Computed values

## NiFe, (110) film, about 9 Å thick ({100} on the underlying cubic axes)
optB86b-vdW results
net moment: 1.72 μB per atom

## ordered CdTe0.25S0.75 [No. 215]
PBE0@PBE results
computed band gap: 2.30 eV

## 8H-ZnS
PBE+D3(BJ) results
computed widest gap near the Fermi level: 2.192 eV
computed gap between filled and empty levels: 2.192 eV
measured: band gap = 3.83 eV (8H)

## TiPtSe4 [No. 164], neutral point defect V_Ti, 24-atom cell
optB88-vdW results
density of states within about 0.4 eV of the Fermi level: 0.403 states/eV per atom

## delta-TiH2 [Fm-3m], (110) surface, 14.1 Å film
PET-MAD-S 1.6 (machine-learned potential) results
surface energy: 1.55 J/m²

## vacancy-ordered double perovskite Rb2TiCl6
DFT (PBEsol) results
lattice constant a: 9.869 Å
density: 2.982 g/cm³
mean distance to the nearest neighbour: 2.595 Å
shortest distance between two atoms: 2.339 Å
measured: a = 9.94 Å (K2PtCl6 type (J1_1)), density = 2.92 g/cm³ (298 K)

## Si2CGe(1 0 0) surface [No. 31], 6.6 Å film
PBE+D3(BJ) results
electron affinity: 4.30 eV

## Ga2B2N2SbAs [Pm]
MACE-MPA-0 (machine-learned potential) results
shear modulus (Hill average): 37.54 GPa
Young's modulus (Hill average): 98.04 GPa
highest zone-centre vibration of the computed cell: 627.3 cm⁻¹
energy of mixing from GaBNAs and GaBNSb in the Pmn21 structure: 11.97 meV/atom
Poisson's ratio (Hill average): 0.306
longitudinal speed of sound in a polycrystal: 4.894 km/s

## SrSnP, (100) thin film, about 9 Å thick (on the ordered crystal's own axes)
r2SCAN meta-GGA results
work function: 3.34 eV

## ordered In0.5Al0.5P0.5As0.5 [No. 160], neutral point defect In_P, 28-atom cell, from the pure elements
rSCAN results
remark: doubtful: it includes the strain energy of another functional's geometry
defect formation energy: 3.63 eV

## Pd2Si [P31m], neutral Si vacancy (site 2 of 2), 27-atom cell
DFT (PBE) results
mean outward shift of the defect site's first shell of neighbours: -0.036 Å
largest shift of a host atom: 0.192 Å

## Ta5TiC6 [No. 65], point defect Ge_C (site 1 of 4), 16.7% Ge
r2SCAN meta-GGA results
density of states within about 0.4 eV of the Fermi level: 0.297 states/eV per atom

## SrCaSi(0 1 0) surface [No. 62], 7.3 Å film
DFT (PBEsol) results
ionization potential: 3.04 eV

## GeNiSi(1 1 0) surface [No. 216], 4.0 Å film
DFT (PBEsol) results
work function: 4.65 eV

## Y3Pd4 [No. 148], point defect Ni_Pd (site 2 of 3), 1 in 16
r2SCAN+rVV10 results
density of states within about 0.4 eV of the Fermi level: 0.486 states/eV per atom

## L10 NiPt [P4/mmm], (110) surface, 9.6 Å film
DFT (PBE) results
mean distance to the nearest neighbour: 2.600 Å
distance between the film's outermost nuclei: 7.642 Å
shortest distance between two atoms: 2.575 Å

## ordered Sn0.5Ge0.5Se0.5Te0.5 [No. 160]
DFT (PBEsol) results
remark: without LO-TO splitting
top optical phonon: 164 cm⁻¹

## CuInSSe [Cc], (010) surface, 8.1 Å film
optB88-vdW results
ionization potential: 5.22 eV

## 4H-SiC(10-10) surface [No. 186], 10.7 Å film, hydrogen-capped
HSE06@PBE results
electron affinity: 2.03 eV

## B20 AlPt(0 0 1) surface [No. 198], 7.3 Å film
DFT (PBEsol) results
density of states within about 0.2 eV of the Fermi level: 0.351 states/eV per atom

## AlBN2 [No. 160]
DFT (PBEsol) results
computed band gap: 3.02 eV

## Ta2O5(0 1 0) surface [No. 59], 19.7 Å film
DFT (PBE) results
electron affinity: 4.57 eV
measured: Ta2O5 (phase not stated): electron affinity = 3.3 eV

## NbP [I41md], (110) surface, 5.8 Å film
PET-MAD-S 1.6 (machine-learned potential) results
surface energy: 2.19 J/m²

## zinc-blende CdS [No. 216], neutral point defect S_Cd, 32-atom cell
DFT (PBEsol) results
mean outward shift of the defect site's first shell of neighbours: -0.021 Å